DFT results

compound; space group; case; method; remark; result
C4H20Cl6Ir2O6; P-1, No. 2; under biaxial strain of -1.6% in the (001) plane; HSE06+D3(BJ); doubtful; direction-averaged hole mass mh (harmonic mean) 7.480 m_e
C7H5NO5; P-1, No. 2; under biaxial strain of -0.75% in the (001) plane; r2SCAN+D3(BJ); -; direction-averaged hole mass mh (harmonic mean) 2.700 m_e
TiMnF6; P-1, No. 2; under biaxial strain of -3% in the (010) plane; BLYP; doubtful; direction-averaged hole mass mh (harmonic mean) 1.792 m_e
GaSc5N6; C2/m, No. 12; under biaxial strain of +2% in the (001) plane; DFT-r2SCAN; -; "direction-averaged hole mass mh (harmonic mean) 0.423 m_e; energy relative to the unstrained structure 12.96 meV/atom; mean in-plane stress σ∥ (positive = tensile) 9.306 GPa"